extra H₂O molecule, whole or dissociated into two OH groups, in amorphous In-Ga oxide (In:Ga = 1:5), at a site beside a void where it rests at charge 0 as two hydroxyls, with O bonded to Ga at 1.92 Å, In at 2.15 Å, and O bonded to Ga at 1.95 Å, In at 2.18 Å / HISS (remark: a learned potential made the glass; not checked against measurements, and a related check on crystals missed; one site in one model; includes a lasting rearrangement of the glass) / energy as two hydroxyls less that as the whole molecule -0.15 eV